Computed values

| crystal | space group | case | theory | remark | result |
|---|---|---|---|---|---|
| monoclinic hafnia | - | Fᵢ–Ca(Hf) complex, net spin 0 μB at charge -1 and 1 μB at charge -2 | HISS | the same atoms are lower as another defect; a lower electronic state was found; it has rearranged away from the named sites; one charge is never the lowest (negative U); from an extrapolated curve; such barriers missed their lab check, and real ones can be far lower | electron capture barrier Eb (classical, CCD, initial charge state q = -1) 0.11 eV; activation barrier for capture of an electron at charge -1, Marcus model 0.03 eV |
| a single Ta adatom on Rh(111) under 3% of biaxial compression | - | - | transition-state theory on r²SCAN+rVV10 with PBEsol's prefactor | not checked against measurements; the slab's magnetism may be an artefact | surface-diffusion hop rate per path, lowest-barrier direction, 25 °C 6.6e+06 s⁻¹; surface-diffusion hop rate per path, lowest-barrier direction, 100 °C 8.6e+07 s⁻¹; surface-diffusion hop rate per path, lowest-barrier direction, 250 °C 1.6e+09 s⁻¹; surface-diffusion hop rate per path, lowest-barrier direction, 400 °C 8.2e+09 s⁻¹ |
| aniline adsorbed on β-Si3N4(10-10) with 4.5 NH2 and 4.5 NH per nm² | - | coverage 0.76 per nm², intact | r²SCAN+rVV10 | - | closest H···N hydrogen-bonding contact from adsorbate N-H to the acceptor N 2.20 Å; maximum adsorption-induced N–H bond length change 0.010 Å |
| hydroxylated β-Ga₂O₃(010) with 5.8 terminal and 5.8 bridging OH/nm² | - | reaction O-H* + Ga(acac)3 → O-Ga(acac)2* + Hacac (first ligand exchange), 1.37 nm² cell | HSE06-D3(BJ)//r²SCAN+rVV10 | not checked against measurements; a bond of the adsorbed molecule has already changed; that state lies past the path's highest saddle | adsorption energy prior to reaction, negative for binding -1.37 eV |
| diamond cubic silicon | Fd-3m | point defect S(Si), charge +1, spin 1/2, about Td symmetry, nucleus: Si with 4 Si at 2.35 to 2.37 Å, 3.77 Å from the atom with the most spin, mean of 12 alike | HSE06 | the isotropic part lacks core polarization | A_iso(²⁹Si) -10.5 MHz; b(²⁹Si) (A∥ = a + 2b) -0.65 MHz |
| ZrSiO4 | I41/amd | interstitial Ca, in the lowest form on its migration path | PBEsol | not checked against measurements | minimum eigenvalue of the elastic dipole tensor P(q = +2), electron chemical potential at the VBM (positive for a defect that expands the host) 9.7 eV; intermediate principal value of the force dipole tensor (elastic dipole, positive for dilation of the crystal) in the +2 charge state, EF at the valence band top 22.1 eV; largest principal value of the elastic dipole tensor in charge state +2 with the Fermi level at the VBM (positive for lattice expansion) 27.7 eV |
| the reaction MoO2Br2* → MoO2Br* + Br* on Mo(321) precovered with 5.4 Al per nm² | - | 1.11 nm² cell | harmonic transition-state theory on r²SCAN+rVV10//rev-vdW-DF2 | the same calculation in rev-vdW-DF2 missed its lab check on clean surfaces' barriers; may be too fast, as any rise to the separated fragments isn't counted | log10 of the reaction probability per gas-surface collision at 300 °C 0.0 |
| bare Nb(110) | - | ordered monolayer of the amine C12H27N (R-NH2 → RNH2*, R = dodecyl), 4.34 molecules per nm², 1 per cell | rev-vdW-DF2 | this kind of calculation missed its lab check; such changes were mostly too negative | WF shift vs. uncoated substrate -2.61 eV |
| (101) surface of α-cristobalite SiO₂ with 4.9 Q³ silanols/nm² | - | band of the C-H stretch of CH3 bonded to N (mixed with the antisymmetric C-H stretch of CH3 bonded to N; the higher in wavenumber of 2 such; one mode per cell) at the reacting site after the step La-O-H* + Hf(NMe2)4 → La-O-Hf(NMe2)3* + HNMe2 (earlier: LaCp3 binds at O-H and loses Cp as CpH, then H2O replaces the grafted group's Cp with OH, releasing CpH (twice)), 1.6 nm² cell | PBEsol | such values missed their lab check in r2SCAN+rVV10; another conformer than in r2SCAN+rVV10; other bonds also changed, which the equation doesn't show; the product may have lower forms | harmonic frequency 2898 cm-1 |
| wurtzite aluminum nitride | - | point defect Nᵢ, net spin 1 μB at charge -2 and 0 μB at charge -3 | r²SCAN + one-dimensional multiphonon theory with HSE06 coupling | one charge is never the lowest (negative U); such values missed their lab check badly, and real capture can be far faster | electron capture cross-section σn at 300 K via direct multiphonon emission, defect charge q = -2 before capture 9.4e-21 cm² |
| reaction Al(iPr-amd)* → Al* + iPr-amd* on Al/Cu-terminated η2-CuAl(001) (axes b < c < a) | - | iPr-amd: N,N'-diisopropylacetamidinate | r²SCAN+rVV10//rev-vdW-DF2 | the same calculation in rev-vdW-DF2 missed its lab check | barrier height from the adsorbed reactant to the transition state 0.80 eV |
| m-zirconium dioxide | - | point defect Ag(Zr), charge 0, spin 1/2, about C1 symmetry, nucleus: Zr with 7 O at 2.06 to 2.25 Å, 4.76 Å from the atom with the most spin | PBEsol on HSE06 geometries | a lower, rearranged state exists; the isotropic part lacks core polarization | ⁹¹Zr anisotropic hyperfine coupling constant b (A∥ = a + 2b) -0.83 MHz |
| V_Ga-H complex near the interface of Al₂O₃ on GaN(0001) | - | 0.8 Å into the GaN from interface 1, the Ga face, (0001), of GaN against Al2O3 | r²SCAN | one site in one model; a metastable level in HSE06; a broken-symmetry spin state; the same calculation in HSE06 missed its lab check | Fermi level position above the GaN VBM where the stable charge state changes between 0 and -1 0.56 eV |
| monolayer α-In₂Se₃-type Al₂Se₂Te whose planes run Se, Al, Se, Al, Te from the bottom | - | the polar form is the one with its fourfold metal below, lowest form kept from a search in a 1×1 cell, on the polar form's lattice, space group P3m1 | r²SCAN+rVV10 | not checked against measurements; only roughly relaxed, and may have returned to the polar or another known form | E − E_polar 8.00 meV per 5-atom cell; magnitude of the electrostatic potential drop across it 1.54 V; distance between the top and bottom atomic planes 6.34 Å |
| bare InAs(110) surface | - | etch step *AsH2 + *AsH → *As + AsH3(g) (AsH3 forming from AsH2 and a neighbouring AsH; once the site has reacted with 3 HBr), 1.57 nm² cell | HSE06-D3(BJ)//r²SCAN+rVV10 | not checked against measurements; a better way to the gas may need less; includes a rearrangement after desorption | energy change on desorption of the gaseous product 0.06 eV |
| wurtzite ZnO with 25% Na and 25% Al on the cation sublattice | - | stress-free, one quasi-random Zn24Na12Al12O48 cell | HSE06 | not checked against measurements | kt2 (electromechanical coupling) 14.5 % |